Calculated properties

We ran PBE+U on Zn2V3FeO8 (zinc vanadium iron oxide) (C2/m) and found that its formation energy is -2.2 eV per atom.